Simulation summary

| compound | space group | system | functional | remark | result |
|---|---|---|---|---|---|
| BaS3 | Aea2 | (100) surface, 13.7 Å film | HSE06 | - | mean distance to the nearest neighbour 2.328 Å; distance between the film's outermost nuclei 12.36 Å; shortest distance between two atoms 2.065 Å |
| rutile WO2 | - | sulfur incorporated on the oxygen sublattice (S_O), doped with 12.5% sulfur | HSE06 | doubtful: the cells may differ in a second way, such as a distortion that only some of them made, so their differences needn't come from the stated change | density of states within about 0.4 eV of the Fermi level 0.193 states/eV per atom |
| Ga2Te5 | Cmc2_1 | 2D sheet, N = 2 layers | rVV10 | - | hole mass (harmonic mean over directions) 0.401 m_e |
| Ir7Rh3 | C2/m | (010) surface, 5.7 Å film | PBEsol | - | density of states within about 0.2 eV of the Fermi level 1.363 states/eV per atom |